Computed values

At the r2SCAN+rVV10 level, the added Ni atom (originally bonded to 4 Cl) carrying 1 I (the surface has 1 Cl fewer) on NiCl2(10-14) with one added NiCl2 unit (1.44 nm² cell) (remark: a lower magnetic state may exist) shows a Ni Bader charge of 0.93 e, a Ni atom outward displacement of 0.03 angstrom, a d_min(Ni–surface) of 2.24 angstrom and a CN of Ni to the surface (remaining bonds, excluding ligands) of 3. At the DFT-r2SCAN level, Ni on Al's site in Al7BN8 (Cm) (an ordered alloy, on the 4b site with 4 N neighbours at a mean 1.90 Å) shows a Q_Bader(Ni), q = +3 of 1.10 e, a Q_Bader(Ni), q = 0 of 1.15 e, a Q_Bader(Ni), q = -1 of 0.98 e, a Q_Bader(Ni), q = -2 of 0.52 e and a Q_Bader(Ni), q = -3 of -0.17 e. At the r2SCAN+rVV10 level, interstitial Ni (Niᵢ) in 2H-MoTe₂ (P6₃/mmc, no. 194) shows a Q_Bader(Ni), q = +1 of 0.00 e and a Q_Bader(Ni), q = 0 of -0.05 e.